[LAK + Landauer transport] Mg at the Σ9 (221)[1-10] symmetric tilt grain boundary in fcc Ir, substitutional at Ir site, 1.13 solute atoms/nm² (remark: the same calculation in r2SCAN missed its lab check on pure metals' clean boundaries; may not be converged): solute-induced increase in specific grain boundary resistance = 0.088 fΩ m², specific resistance (resistance × area) = 0.762 fΩ m², average reflection probability R = 59.5 %, ballistic Landauer conductance per unit area = 0.7801 ×10¹⁵ S/m²
[r²SCAN + Landauer transport] Sn at the Σ7(321)[-111] symmetric tilt GB in bcc Mo, substitutional at Mo site, 1.08 solute atoms/nm² (remark: this method missed its lab check on pure metals' clean boundaries; may not be converged): solute-induced increase in specific grain boundary resistance = 0.060 fΩ m², specific resistance (resistance × area) = 0.827 fΩ m², average reflection probability R = 49.6 %, ballistic Landauer conductance per unit area = 0.6005 ×10¹⁵ S/m²
[r²SCAN + Landauer transport] O at the Σ3 (112)[1-10] coherent twin boundary in bcc W, interstitial solute, areal density 2.71 nm⁻² (remark: this method missed its lab check on pure metals' clean boundaries; may not be converged): solute-induced increase in specific grain boundary resistance = 0.21 fΩ m², specific resistance (resistance × area) = 1.20 fΩ m², average reflection probability R = 50.2 %, ballistic Landauer conductance per unit area = 0.4168 ×10¹⁵ S/m²
[PBEsol + Landauer transport] Sn solute at the (11-23)[1-100] STGB in hcp Ru, substitutional at Ru site, 3.63 solute atoms/nm² (remark: the same calculation in r2SCAN missed its lab check on pure metals' clean boundaries; may not be converged): solute-induced increase in specific grain boundary resistance = 0.040 fΩ m², specific resistance (resistance × area) = 0.688 fΩ m², average reflection probability R = 54.4 %, ballistic Landauer conductance per unit area = 0.7900 ×10¹⁵ S/m²
[r²SCAN + Landauer transport] Co in place of Ti at the (131) twin boundary in C54-phase TiSi2, solute density 2.74 per nm², axis labels chosen so that a < b < c (remark: this method missed its lab check on pure metals' clean boundaries; may not be converged): solute-induced increase in specific grain boundary resistance = 0.19 fΩ m², specific resistance (resistance × area) = 2.13 fΩ m², average reflection probability R = 57.0 %, ballistic Landauer conductance per unit area = 0.2679 ×10¹⁵ S/m²
[PBEsol + Landauer transport] Ta substituting for Cu at the Σ5 (310)[001] symmetric tilt grain boundary in θ-CuAl2, solute coverage 1.1 atoms/nm² (remark: the same calculation in r2SCAN missed its lab check on pure metals' clean boundaries; may include another fault beside the boundary; a lower, rearranged form isn't counted; may not be converged): solute-induced increase in specific grain boundary resistance = 0.286 fΩ m², specific resistance (resistance × area) = 0.733 fΩ m², average reflection probability R = 41.2 %, ballistic Landauer conductance per unit area = 0.5624 ×10¹⁵ S/m²
[LAK + Landauer transport] Ti substituting for Ru at the Σ7 (321)[-111] symmetric tilt grain boundary in CsCl-type RuAl, 3.0 solute atoms per nm² (remark: the same calculation in r2SCAN missed its lab check on pure metals' clean boundaries; the solute changed the boundary's structure; may not be converged): solute-induced increase in specific grain boundary resistance = 0.37 fΩ m², specific resistance (resistance × area) = 1.55 fΩ m², average reflection probability R = 67.9 %, ballistic Landauer conductance per unit area = 0.4381 ×10¹⁵ S/m²
[r²SCAN + Landauer transport] H at the Σ5 (001) twist grain boundary in fcc Cu, interstitial, 3.13 solute atoms per nm² (remark: this method missed its lab check on pure metals' clean boundaries; may not be converged): solute-induced increase in specific grain boundary resistance = 0.079 fΩ m²
[LAK + Landauer transport] substitutional Ti on the Si sublattice at the Σ3 (112)[1-10] symmetric tilt boundary in fluorite CoSi2, solute coverage 0.96 atoms/nm² (remark: the same calculation in r2SCAN missed its lab check on pure metals' clean boundaries; may not be converged): solute-induced increase in specific grain boundary resistance = 0.18 fΩ m², specific resistance (resistance × area) = 1.98 fΩ m², average reflection probability R = 61.5 %, ballistic Landauer conductance per unit area = 0.3105 ×10¹⁵ S/m²
[PBEsol + Landauer transport] Ag on the Al site at the Σ3 (111)[1-10] symmetric tilt grain boundary of CsCl-type NiAl, solute coverage 7.04 atoms/nm² (remark: the same calculation in r2SCAN missed its lab check on pure metals' clean boundaries; may not be converged): solute-induced increase in specific grain boundary resistance = 0.136 fΩ m², specific resistance (resistance × area) = 0.815 fΩ m², average reflection probability R = 46.9 %, ballistic Landauer conductance per unit area = 0.5757 ×10¹⁵ S/m²